Simulation summary

An O atom (of a hydroxyl; neighbours Zn at 2.00 Å (which has 4 O), In at 2.33 Å (5 O), In at 2.48 Å (4 O); H at 0.971 Å; 0.97 Å from the defect) at interstitial H (charge -1; as a hydroxyl; nearest metals Zn at 2.5 Å, In at 2.8 Å, Ga at 2.9 Å, In at 2.9 Å and Ga at 3.5 Å) in low-density amorphous InGaZnO4 (4.75 g/cm³) was studied in r2SCAN (remark: such values missed their lab check; a learned potential made the glass; it may ionize in a larger cell; metals trap two of the electrons, and in HSE06 such forms are almost never as stable as charge +1; includes a lasting rearrangement of the glass), where its C_Q(¹⁷O) equals -6.36 MHz and its quadrupolar asymmetry parameter η_Q equals 0.27.